| Compound | Space group | Case | Theory | Remark | Result | experiment |
|---|---|---|---|---|---|---|
| ErSeF | P4/nmm | - | HSE06 | - | calculated band-gap energy 0.0 eV | - |
| SrS | R3m | - | vdW-DF3-opt2 | - | calculated minimum direct band gap 2.966 eV | SrS (NaCl type, Fm-3m): smallest direct gap = 4.83 eV (single crystal, 2 K, direct gap at X point) |
| MgTaPd6 | P4/mmm | - | HSE06 | without LO-TO splitting | highest phonon wavenumber at q = 0 (without LO–TO splitting) 240 cm⁻¹ | - |
| Ti2SnAsTe2 | P-4m2 | - | HSE06+D3(BJ) | - | second-order elastic constant C33 224.7 GPa; second-order elastic constant C44 59.24 GPa; Poisson's ratio (Voigt–Reuss–Hill average) 0.280 | - |
| AuGeAs | C2 | - | SevenNet-l3i5 (machine-learned potential) | - | mean atomic volume 23 A^3/atom | - |
| LaCuS2 | R-3m | - | vdW-DF3-opt2 | - | E_form -1.4 eV/atom | - |
| NbTiSiGe3 | C2 | - | SCAN | doubtful: it includes the strain energy of another functional's geometry | E_form -0.4 eV/atom | - |
| Al2BAs3 | P3m1 | +0.5% uniaxial strain along [0001] | MS2 | - | calculated minimum direct band gap 0.955 eV | - |
| NbWS4 | P2/m | - | rVV10 | without LO-TO splitting | highest phonon wavenumber at q = 0 (without LO–TO splitting) 385 cm⁻¹ | - |
| TiCo2Al2 | I4/mmm | at 2 GPa | PBEsol | - | mean atomic volume 13 A^3/atom | - |
| AcKSe2 | R-3m | -2% biaxial strain in the (0001) plane | PBEsol | - | total energy per atom referenced to zero strain 5.994 meV/atom; mean in-plane stress (negative in compression) -1.459 GPa | - |
| silver(I) selenate | Fddd | on the lattice of Ag2SO4 | HSE06 | - | calculated band-gap energy 1.9 eV | - |
| WC-type molybdenum monocarbide | - | +2% biaxial strain in the (0001) plane | PBEsol | - | lowest optical phonon frequency at Γ (imaginary shown as negative) 529.5 cm⁻¹ | - |
| PdTeSe | P21/c | +1.6% uniaxial strain along [010] | r2SCAN+rVV10 | - | lattice parameter along the a axis 6.669 Å; unit-cell parameter b 6.358 Å; length of lattice vector c 6.404 Å; ρ_calc 7.658 g/cm³; avg. NN distance r_NN 2.562 Å; smallest first-neighbour distance of selenium 2.393 Å | - |
| Cr5Pt | Cmmm | - | PBEsol | doubtful | B_0 204 GPa | - |
| AuAg | P-6m2 | - | HSE06 | - | mean atomic volume 22 A^3/atom | - |